| Formula | Symmetry | Case | Theory | Remark | Result |
|---|---|---|---|---|---|
| a-Al2O3 with an OH site density of 7.2 sites/nm² | - | reaction O-H* + MoF6 → O-MoF5* + HF at a full inhibitor layer of acetic acid (bound by AcOH + OH* → C2H3O2* + H2O; 5.4 per nm²), 1.11 nm² cell | r2SCAN+rVV10 | not checked against measurements; from a constrained structure, not a true saddle; one patch of a glass that a learned potential made; the constraint may raise the top; the reference layer relaxed to a lower form; the slab has a lower form; the true top may be higher | transition-state energy (relative to the separated reactants) 2.21 eV; activation barrier (from the adsorbed state) 2.90 eV; shift of the transition-state energy by the inhibitor (inhibited less uninhibited surface, each at its best site) 3.46 eV |
| BPSG oxide with atomic ratios B/Si = 3/14 and P/Si = 2/14 (simulation cell Si28B6P4O75) | - | one Cl2 molecule, at one cell's bottleneck, in a ring of 6 Si, 1 B, 1 P and 8 O atoms, centred 1.83 Å from the nearest atom of the undisturbed glass, closest contact Cl to O 2.69 Å | rev-vdW-DF2 on r2SCAN+rVV10 geometries | not checked against measurements; the glass is a bond-switching model; a lower path may be missing | barrier to permeation (highest point of the easiest path through the glass, relative to the free gas) 1.36 eV; barrier to diffusion (highest point of the easiest path through the glass, relative to the lowest site) 1.61 eV |
| second transition state in the aqueous oxidation of the Si-Si bond of SiH(OSiH3)2-SiH3 (a cluster model of silicon's native oxide) by HO2⁻ | - | 3 further explicit waters, etchant at 1 mol/L, multistep oxidation; at this point: Si-O forms, Si-Si breaks and O-O breaks | B3LYP-D4/C-PCM | - | Si-Si distance (bond to the leaving group) 2.464 Å; magnitude of the imaginary frequency 472 cm-1 |
| amorphous SiO2 with a surface OH concentration of 4.1 × 10¹⁴ cm⁻² | - | etch step (*O)2SiF(OH) + HF(g) + H2O(g) → (*O)SiF2(OH) + *OH + H2O(g) (HF breaking the Si-O back bond, with H2O as the proton's relay), at a site where one Si atom starts bonded to F at 1.59, O at 1.59, O at 1.61, O at 1.63 Å, 1.45 nm² cell | ωB97M-V//r2SCAN+rVV10 with a CCSD(T) cluster correction | not checked against measurements; one patch of a glass that a learned potential made; one site of one small amorphous model; the reference surface relaxed to a lower form; the surface is metastable, as it has a lower form | co-adsorption energy of both molecules before reaction (negative if bound) -1.12 eV; reaction energy (from the separated reactants to the separated products) -0.34 eV; reaction energy (from the separated reactants to the adsorbed products, before desorption) -0.98 eV |
| gaseous SiH3F | - | name: fluorosilane | PBE0-D3(BJ)//ωB97X-D3(BJ) | - | vertical ionization energy 12.47 eV |
| the gas-phase reaction Pb(OMe)4 → PbH(OMe)3 + HCHO | - | - | ωB97M-V//PBE0-D3(BJ) | not checked against measurements | activation enthalpy at 298 K (one step) 189.0 kJ/mol; Gibbs energy of activation at 298 K and 1 bar (one step) 192 kJ/mol; Gibbs energy of activation at 500 K and 1 bar (one step) 192 kJ/mol; Gibbs energy of activation at 700 K and 1 bar (one step) 192 kJ/mol |
| Cu adatom (single) on Cu(100), top layer Cu_3Pd in composition | - | - | transition-state theory on RPBE with r2SCAN+rVV10's prefactor | not checked against measurements; the added element's arrangement is assumed; the prefactor is assumed, and may be tenfold off | rate per path of exchange with a surface atom (25 °C) 0.018 s⁻¹; rate per path of exchange with a surface atom (100 °C) 14 s⁻¹; rate per path of exchange with a surface atom (250 °C) 26000 s⁻¹; rate per path of exchange with a surface atom (400 °C) 1.7e+06 s⁻¹ |
| reaction Mo((CH3)3CN)* → Mo(CH3C(CH2)(CH3)N)* + H* on Si-terminated Mo5Si3(110) | - | - | rev-vdW-DF2 | this method missed its lab check | activation barrier from the adsorbed reactant 2.04 eV |
| Ga-doped wurtzite Al0.67Sc0.33N with Ga on 50% of cation sites | - | stress-free, one quasi-random Ga24Sc16Al8N48 cell, uniform polarization reversal through the layered hexagonal structure | r2SCAN+rVV10 | - | volume per cation site (at the transition state) 23.01 Å³; c/a ratio (at the transition state) 1.300; calculated band gap (at the transition state) 2.21 eV |
| gaseous PtS2 | - | name: platinum disulfide | CCSD(T)//ωB97X-D3(BJ) | not checked against measurements | vertical ionization energy 9.83 eV; adiabatic electron affinity 3.14 eV; anion vertical detachment energy 3.21 eV |
| diamond cubic Si | No. 227 | S_Si, net spin 1 μB at charge +1 and 0 μB at charge 0 | DD-r2SCAN | such values missed their lab check | relaxation energy (charge +1, from the geometry of charge 0) 0.02 eV; Huang Rhys factor (charge +1, from the geometry of charge 0) 0.54; effective phonon energy (charge +1, along the +1/0 configuration coordinate) 37 meV; relaxation energy (charge 0, from the geometry of charge +1) 0.02 eV; Huang Rhys factor (charge 0, from the geometry of charge +1) 0.54; effective phonon energy (charge 0, along the +1/0 configuration coordinate) 37 meV |
| clean Y2O3(111) slab with the bixbyite structure | - | reaction YCl3(PMe3)* + 3 H* (on O) → Y vacancy holding 3 H + YCl3(PMe3)(g) at a top Y atom (originally bonded to 5 O), 1.94 nm² cell | r2SCAN+rVV10 | not checked against measurements; a state may be metastable | desorption energy of the etch product 6.64 eV |
| Ru | No. 225 | in tension along [100], other stresses relaxed | r2SCAN meta-GGA | - | stiffness of the softest long-wavelength acoustic wave (at 5% tensile strain) 122.6 GPa |
| the gas-phase reaction InMe3(NH3) → InMe3 + NH3 | - | - | PBE0-D3(BJ) | this method missed its lab check | bond dissociation enthalpy at 298 K 59.5 kJ/mol; reaction entropy at 298 K and 1 bar 129 J/(mol K) |
| interstitial F in a non-crystalline In-Ga-Zn mixed oxide (In:Ga:Zn = 4:1:1 by moles of metal) | - | at a site where it rests at charge -1 as a fluoride ion, with F bonded to In at 2.13 Å, In at 2.17 Å, Fermi level at the conduction band minimum, against ½F2 | HSE06 hybrid DFT | a learned potential made the glass; not checked against measurements; one site in one model; includes a lasting rearrangement of the glass | formation energy (charge -1) -2.99 eV |
| free pair of neutral argon and ruthenium atoms | - | lowest electronic state found, relative to the separate atoms | scalar-relativistic LDA | not checked against measurements | interaction energy (0.25 Å apart) 8430.6 eV; interaction energy (0.3 Å apart) 5587.8 eV; interaction energy (0.35 Å apart) 3873.5 eV; interaction energy (0.4 Å apart) 2689.1 eV; interaction energy (0.45 Å apart) 1924.0 eV; interaction energy (0.5 Å apart) 1416.5 eV |